DFT results

When the (101) surface plane of SrIrIn₄ [Pmma] (In termination above Sr) is calculated with r²SCAN, the workfunction is 3.80 eV.

When a configurationally random alloy of BaW₀.₃₅Mo₀.₆₅O₄ [I4₁/a] is calculated with r²SCAN, the mixing enthalpy is 0.1 meV/atom, the interaction parameter Ω is 0.002 eV per shared site, the ρ_calc is 5.41 g/cm³ and the relative volume deviation from Vegard's law is 0.0 %.

We ran r²SCAN on the (110) surface plane of atokite (Pd₃Sn) (PdSn termination above 2 Pd and, on the other side, 2 Pd termination above PdSn) and found that its mean specific surface energy is 1.50 J/m^2 and its isotropic part of the mean tensile surface stress is 0.9 N/m.

We ran r2SCAN with HSE06 band edges on a Mg_Al center in Al₅As₃S₃ [Pmm2] (site 2g at 0 0.35 0.03) (remark: further charges may be stable) and found that its 0–0 transition energy for electron capture starting from charge state 0 is 1.59 eV, its lattice relaxation energy for electron capture by the 0 charge state is 0.66 eV, its mean phonon energy E_ph for capture of an electron by the 0 charge state is 38 meV, its lower bound on the Huang–Rhys factor S for electron capture in charge state 0 is 17.4, its classical nonradiative multiphonon (NMP) barrier for electron capture in charge state 0 is 0.33 eV and its emission peak energy for radiative electron capture in charge state 0 is 0.94 eV.